Calculated properties

(100)-oriented CaO with a clean surface, top Ca atom (originally bonded to 5 O) carrying 2 tfac (the surface has 2 H on its O atoms; tfac = trifluoroacetylacetonate), 1.37 nm² cell / r2SCAN+rVV10 / q_Bader(Ca): 1.57 e / total Bader charge of the ligands: -1.81 e / Ca atom outward displacement: 0.17 angstrom / d_min(Ca–surface): 2.29 angstrom / no. of Ca-surface bonds left: 5